1. ordered Sr2NI0.5Cl0.5 in R-3m, substitutional carbon impurity at the nitrogen site (C_N): the study of a defect (r2SCAN+rVV10, against HSE06's band edges) energy of formation of the defect with the Fermi energy at the gap centre, in the growth limit that favours it 1.62 eV
2. lanthanum thorium nitride (LaTh3N5) in P3m1, nitrogen vacancy (V_N): the study of a defect (r2SCAN, against HSE06's band edges) energy of formation of the defect with the Fermi energy at the gap centre, in the growth limit that favours it 0.91 eV
3. calcium mercury oxide (CaHgO2) in R-3m, substitutional sodium impurity at the calcium site (Na_Ca): the study of a defect (r2SCAN, against HSE06's band edges, with one trapped carrier's self-interaction removed) energy of formation of the defect with the Fermi energy at the gap centre, in the growth limit that favours it 0.79 eV
4. sodium iridium selenide (NaIrSe2) in R-3m, hydrogen interstitial (H_i): the study of a defect (r2SCAN, against HSE06's band edges) energy of formation of the defect with the Fermi energy at the gap centre, in the growth limit that favours it 1.94 eV, formation energy of interstitial H⁺ with the Fermi level at the valence band maximum 1.07 eV
5. RbGeBr3 (rubidium germanium bromide) in Pna21, substitutional selenium impurity at the bromine site (Se_Br): the study of a defect (r2SCAN+rVV10, against HSE06's band edges) energy of formation of the defect with the Fermi energy at the gap centre, in the growth limit that favours it 0.03 eV
6. SrSbS3 in Cc, interstitial H: the study of a defect (r2SCAN+rVV10, against HSE06's band edges) energy of formation of the defect with the Fermi energy at the gap centre, in the growth limit that favours it 1.17 eV
7. CsI2Br in Pnma, interstitial H: the study of a defect (r2SCAN+rVV10, against HSE06's band edges) energy of formation of the defect with the Fermi energy at the gap centre, in the growth limit that favours it 1.35 eV
8. zirconium platinum germanide (ZrPtGe) in F-43m, hydrogen interstitial (H_i): the study of a defect (r2SCAN+rVV10, against HSE06's band edges) energy of formation of the defect with the Fermi energy at the gap centre, in the growth limit that favours it 1.78 eV, formation energy of interstitial H⁺ with the Fermi level at the valence band maximum 0.99 eV
9. calcium bismuth selenide (Ca4Bi2Se) in I-42d, hydrogen interstitial (H_i): the study of a defect (r2SCAN+rVV10, against HSE06's band edges) energy of formation of the defect with the Fermi energy at the gap centre, in the growth limit that favours it 0.54 eV
10. Er2TeS2 in Immm, P on S's site: the study of a defect (r2SCAN+rVV10, against HSE06's band edges, with one trapped carrier's self-interaction removed) energy of formation of the defect with the Fermi energy at the gap centre, in the growth limit that favours it 1.23 eV
11. lanthanum zirconium selenide (La2ZrSe5) in Pnma, hydrogen interstitial (H_i): the study of a defect (r2SCAN, against HSE06's band edges) energy of formation of the defect with the Fermi energy at the gap centre, in the growth limit that favours it 1.78 eV, formation energy of interstitial H⁺ with the Fermi level at the valence band maximum 1.09 eV
12. Nd2TeS2 in P-3m1, substitutional phosphorus impurity at the sulfur site (P_S): the study of a defect (r2SCAN+rVV10, against HSE06's band edges) energy of formation of the defect with the Fermi energy at the gap centre, in the growth limit that favours it 1.13 eV